Simulation summary

spinel nickel orthogermanate (ε$_{biax}$ = +2% in the (001) plane) was studied in HSE06, where its ρ$_{calc}$ equals 5.930 g/cm3, its mean NN distance equals 1.859 Å, its shortest Ni nearest-neighbour distance equals 2.042 Å, its maximum distance from Ni to its first-shell neighbors equals 2.095 Å and its relative change in the (001) interplanar spacing equals -1.883 %.
trigonal Ga$_3$Al$_3$P$_2$Sb$_4$ (space group P3m1) was studied in r2SCAN, where its ρ$_{calc}$ equals 4.428 g/cm3, its mean NN distance equals 2.517 Å, its a equals 4.184 Å, its unit-cell parameter c equals 20.76 Å and its ⟨d$_{NN}$⟩ (P site, 4-fold coordination) equals 2.480 Å.
tetragonal Nb$_2$Ag intermetallic (space group I4/mcm) was studied in r2SCAN, where its ρ$_{calc}$ equals 8.911 g/cm3, its mean NN distance equals 2.615 Å, its a equals 6.483 Å, its unit-cell parameter c equals 5.209 Å and its ⟨d$_{NN}$⟩ (Ag site, 10-fold coordination) equals 2.771 Å.
Within r2SCAN+D3(BJ), monoclinic Lu$_3$ScC$_2$F$_4$ (space group Cm) is found to have a ρ$_{calc}$ of 7.798 g/cm3, a mean NN distance of 2.277 Å, an a of 14.37 Å, a b of 3.404 Å, a unit-cell parameter c of 5.890 Å and a lattice parameter β (conventional cell) of 97.83 degrees.
Sr2PbSe3 (space group P-3m1) was studied in PBEsol, where its ρ$_{calc}$ equals 5.813 g/cm3, its mean NN distance equals 3.087 Å, its a equals 4.366 Å, its unit-cell parameter c equals 10.72 Å and its ⟨d$_{NN}$⟩ (Pb site, 6-fold coordination) equals 3.083 Å.
Within PBEsol, rhombohedral ordered LiSn$_{0.5}$Ge$_{0.5}$Br$_3$ (space group R3) is found to have a ρ$_{calc}$ of 4.161 g/cm3, a mean NN distance of 2.668 Å, an a of 7.048 Å, a unit-cell parameter c of 19.05 Å and a ⟨d$_{NN}$⟩ (Li site, 6-fold coordination) of 2.728 Å.
tetragonal Ti$_4$IrAg intermetallic (space group P4/mmm) was studied in r2SCAN, where its ρ$_{calc}$ equals 8.350 g/cm3, its mean NN distance equals 2.751 Å, its a equals 3.015 Å, its unit-cell parameter c equals 10.75 Å and its ⟨d$_{NN}$⟩ (Ag site, 8-fold coordination) equals 2.897 Å.
As4Se3Te3 (space group Cm) was studied in HSE06+D3, where its ρ$_{calc}$ equals 5.969 g/cm3, its mean NN distance equals 2.622 Å, its a equals 19.69 Å, its b equals 3.874 Å, its unit-cell parameter c equals 6.759 Å and its lattice parameter β (conventional cell) equals 97.18 degrees.
hexagonal Cu$_5$Ag intermetallic (space group P$\bar{6}$m2) was studied in r2SCAN, where its ρ$_{calc}$ equals 9.364 g/cm3, its mean NN distance equals 2.530 Å, its a equals 2.627 Å, its unit-cell parameter c equals 12.62 Å and its ⟨d$_{NN}$⟩ (Cu site, 12-fold coordination) equals 2.595 Å.
Within HSE06+D3, trigonal Bi$_4$Sb$_2$S$_3$ (space group P$\bar{3}$m1) is found to have a ρ$_{calc}$ of 7.612 g/cm3, a mean NN distance of 2.882 Å, an a of 4.208 Å, a unit-cell parameter c of 16.73 Å and a ⟨d$_{NN}$⟩ (Sb site, 6-fold coordination) of 3.125 Å.
Within PBEsol, HgSn4Se5 (space group I4/m) is found to have a ρ$_{calc}$ of 6.953 g/cm3, a mean NN distance of 2.909 Å, an a of 9.356 Å, a unit-cell parameter c of 5.841 Å and a ⟨d$_{NN}$⟩ (Hg site, 6-fold coordination) of 2.971 Å.
Within r2SCAN, rhombohedral Ba$_4$MgTe$_5$ (barium magnesium telluride) (space group R$\bar{3}$m) is found to have a ρ$_{calc}$ of 5.015 g/cm3, a mean NN distance of 3.396 Å, an a of 4.833 Å, a unit-cell parameter c of 59.50 Å and a ⟨d$_{NN}$⟩ (Ba site, 6-fold coordination) of 3.494 Å.
Within r2SCAN, tetragonal LaCuSi (lanthanum copper silicide) (space group I$\bar{4}$m2) is found to have a ρ$_{calc}$ of 5.957 g/cm3, a mean NN distance of 2.654 Å, an a of 4.224 Å, a unit-cell parameter c of 14.41 Å and a ⟨d$_{NN}$⟩ (Cu site, 3-fold coordination) of 2.426 Å.
tetragonal LaAgZnAl$_2$ intermetallic (space group I$\bar{4}$m2) was studied in r2SCAN, where its ρ$_{calc}$ equals 5.833 g/cm3, its mean NN distance equals 2.753 Å, its a equals 4.426 Å, its unit-cell parameter c equals 10.64 Å and its ⟨d$_{NN}$⟩ (Ag site, 4-fold coordination) equals 2.601 Å.
trigonal Mg$_3$SSe$_2$ (space group P3m1) was studied in r2SCAN, where its ρ$_{calc}$ equals 2.905 g/cm3, its mean NN distance equals 2.513 Å, its a equals 4.157 Å, its unit-cell parameter c equals 20.09 Å and its ⟨d$_{NN}$⟩ (Mg site, 4-fold coordination) equals 2.535 Å.
Within r2SCAN, monoclinic Li$_2$Ba$_2$ZrSe$_5$ (lithium barium zirconium selenide) (space group C2/m) is found to have a ρ$_{calc}$ of 4.839 g/cm3, a mean NN distance of 2.675 Å, an a of 14.17 Å, a b of 4.198 Å, a unit-cell parameter c of 10.18 Å and a lattice parameter β (conventional cell) of 118.6 degrees.